DFT results

Within DFT-r2SCAN, RuMn5 (Amm2) is found to have a D_calc of 9.466 g/cm³, a nearest-neighbor distance averaged over all atoms of 2.441 Å, an a of 4.013 Å, a unit-cell parameter b of 2.534 Å, a c-axis length of 12.96 Å and an average distance from the Ru site to its 12 nearest neighbors of 2.525 Å.
Within DFT-HSE06, Ca3Zn3Cd (Imm2) is found to have a density of electronic states g(E) within roughly 0.2 eV on either side of the Fermi level of 0.579 states/eV per atom.
LuNaSe2 (R-3m) was studied in HSEsol, where its computed Eg equals 2.64 eV.
Within BLYP, Nb2VSi2 (P4/mbm) is found to have a volume per atom of 15.8 Å^3/atom.
Within r²SCAN+D3(BJ), B4N2PAs (Pmm2) is found to have a median optical transition energy of 3.566 eV.
Within DFT-HSE06, Ga10Cu3FeBa2 (Cm) (under 7.5 GPa) is found to have a computed Eg of 0.00 eV.
Within r²SCAN+SOC, GaV2C (R-3m) (remark: doubtful: it includes the strain energy of another functional's geometry) is found to have a ΔHf of -0.54 eV per atom.
Within DFT-HSE06, Sn2Fe (Fddd) (ferromagnetic (010) planes stacked antiferromagnetically) is found to have a net magnetic moment μ of 0.00 μB per atom.
Ga3AuZr2 (R-3m) was studied in DFT-PBEsol, where its volume per atom equals 17.1 Å^3/atom.
Within AM05, In2Co (Fm-3m) is found to have a density of electronic states g(E) within roughly 0.2 eV on either side of the Fermi level of 0.782 states/eV per atom and an average vF of 5.272 10⁵ m/s.
Within DFT-r2SCAN, AlTlRb2Cl6 (P4/mmm) is found to have a density of electronic states g(E) within roughly 0.2 eV on either side of the Fermi level of 0.071 states/eV per atom.
Within DFT-PBEsol, CuRhSnSe4 (Imma) (remark: doubtful: the gap is so narrow that the bands may be crossed or inverted) is found to have a computed Eg^dir of 0.167 eV.
CuFe3O (Pm-3m) was studied in PBEsol+SOC, where its density of electronic states g(E) within roughly 0.2 eV on either side of the Fermi level equals 0.821 states/eV per atom, its maximum local spin moment equals 2.263 μ_B and its maximum absolute site-resolved orbital moment m_orb equals 0.074 μ_B.
C6H28N6S6Sn2 (P-1) was studied in DFT-PBEsol, where its ΔHf equals -0.32 eV per atom.
Within MACE-MPA-0 (machine-learned potential), Hf3Pb4O10 (I4/mmm) (remark: without LO-TO splitting) is found to have a highest Γ-point phonon frequency of 724 1/cm.
Within rev-vdW-DF2, MoW3S8 (Imm2) (-1.5% uniaxial strain along [100]) is found to have a directionally averaged hole effective mass (harmonic mean) of 0.744 m₀, a strain-induced change in total energy of 3.083 meV per atom and a stress along the uniaxial loading direction (positive for tension) of -3.593 GPa.